According to HSE06 hybrid DFT, N on O's site next to N on O's site in α-Al2O3 (R-3c) (charge +1, spin 1/2, about C1 symmetry, nucleus: Al with 5 O at 1.84 to 1.98 Å and 1 N at 2.00 Å, 2.83 Å from the atom with the most spin) has a ²⁷Al nuclear quadrupole coupling constant (NQCC) of 2.83 MHz, a quadrupolar asymmetry parameter η_Q of 0.89, a spin density integrated over the atom's Voronoi cell of 0.032 electrons, an atomic s spin population ρ_s (PAW sphere) of 0.007 electrons, a p-orbital spin population in the atom's PAW sphere of 0.014 electrons and an integrated d spin density inside the atomic PAW sphere of 0.006 electrons.